Computed values

Compound	Space group	Functional	Remark	Result
KSbO3-type Bi3Ir3O11(100) surface	-	r²SCAN	on (100), next to Ir and O	DFT-r2SCAN energy of side-by-side H2 dissociation products -1.77 eV
CaGe4O9	C2	r²SCAN	-	compression modulus 127 GPa
TiCoNi2	P4/mmm	r²SCAN	-	crystallographic density Dx 8.18 g/cm^3; ΔE vs. competing phases 34 meV atom⁻¹; atomization energy per atom 5.02 eV atom⁻¹; Fermi-level density of states 0.43 per eV per atom
monoclinic CaV2O6	C2/m, #12	derived from HSE06, and from the study of doping limits (r2SCAN, against HSE06's band edges)	-	energy span from the hole-doping limit to the electron-doping limit 2.10 eV